When the etch step (*Si)2(*SiF)SiF + MeOH(g) → (*Si)2(*SiF)Si(OCH3) + HF(g) (MeOH replacing F) on Si(100)(2×1) with two F atoms per dimer (one on each Si) (1.18 nm² slab model) is calculated with transition-state theory on RPBE//r2SCAN+rVV10 (remark: r2SCAN+rVV10 missed its lab check on barriers), the log10(r/s⁻¹) for barrier crossing per vacant site from the gas at 1 Torr and 25 °C is -15.4, the log10(r/s⁻¹) for barrier crossing per vacant site from the gas at 1 Torr and 250 °C is -8.2 and the log10(r/s⁻¹) for barrier crossing per vacant site from the gas at 1 Torr and 600 °C is -4.1.